- La<sub>2</sub>MgZnTe<sub>5</sub> (Cmc2<sub>1</sub>, No. 36), La vacancy, site 4a at 0 0.11 0: DFT-HSE06 (remark: further charges may be stable) trap level E<sub>t</sub> − E<sub>v</sub> (1-/3-) 0.57 eV, trap depth E<sub>c</sub> − E<sub>t</sub> (1-/3-) 0.81 eV
- C14 ZrV<sub>2</sub>, (10-10) surface, top layer Zr<sub>2</sub>V, then 2 V: DFT-r2SCAN surface energy γ 1.9 J m-2
- RbFeS<sub>2</sub> (Immm, No. 71), (001) surface, top layer Rb, then S: r²SCAN+rVV10 surface energy γ 0.3 J m-2
- LaPt2Zn3 (P6/mmm), (10-10) surface, ending in LaZn over Pt: DFT-r2SCAN work function Φ 3.0 eV
- wurtzite aluminium nitride (P6<sub>3</sub>mc, No. 186), As atom occupying a N lattice site: DFT-r2SCAN (remark: As_N can rearrange into a lower defect; at or just beyond a band edge in HSE06) acceptor ionization energy (0/1-) 5.09 eV
- Ga<sub>7</sub>AlP<sub>8</sub> (F-43m, No. 216), O atom occupying a P lattice site, site 16e at 0.38 0.38 0.38: r²SCAN with HSE06 band edges number of unpaired spins in charge state +1 0.00, number of unpaired spins in charge state 0 1, number of unpaired spins in charge state -1 0.00
- Pb(OH)I (Pnma), C on O's site: DFT-HSE06 (remark: further charges may be stable) trap level E<sub>t</sub> − E<sub>v</sub> (1+/0) 1.79 eV, donor ionization energy (1+/0) 1.90 eV, trap level E<sub>t</sub> − E<sub>v</sub> (0/2-) 2.05 eV, trap depth E<sub>c</sub> − E<sub>t</sub> (0/2-) 1.63 eV
- Ba3TiS5 (I4/mcm), Cr on Ti's site: r²SCAN+rVV10 with HSE06 band edges trap level E<sub>t</sub> − E<sub>v</sub> (1+/0) 0.20 eV, donor ionization energy (1+/0) 2.00 eV, acceptor ionization energy (0/1-) 1.35 eV, trap depth E<sub>c</sub> − E<sub>t</sub> (0/1-) 0.85 eV, trap level E<sub>t</sub> − E<sub>v</sub> (1-/2-) 2.16 eV, trap depth E<sub>c</sub> − E<sub>t</sub> (1-/2-) 0.05 eV
- WMoSe<sub>4</sub> (P-6m2, No. 187), W vacancy: r²SCAN+rVV10 with HSE06 band edges number of unpaired spins in charge state 0 2, number of unpaired spins in charge state -1 3, number of unpaired spins in charge state -2 0.00
- θ-aluminum(III) oxide, Hf–N defect pair (Hf<sub>Al</sub>–N<sub>O</sub>): PBE0 (remark: the host may rearrange around Hf_Al–N_O(+3)) association energy (isolated defects minus complex) for Hf<sub>Al</sub><sup>1+</sup> + N<sub>O</sub><sup>2+</sup> -> (Hf<sub>Al</sub>–N<sub>O</sub>)<sup>3+</sup> -1.18 eV
- indium(II) telluride (InTe) (R-3m, No. 166), In vacancy: r²SCAN+rVV10 with HSE06 band edges (remark: further charges may be stable) acceptor ionization energy (0/1-) 0.03 eV, trap depth E<sub>c</sub> − E<sub>t</sub> (0/1-) 0.93 eV
- rutile GeO2 (P42/mnm), N on O's site: DFT-HSE06 (remark: N_O(+5) can rearrange into a lower defect; N_O(+5) may not be converged; the host may rearrange around N_O(+5)) total magnetisation (charge state +5) 0 μB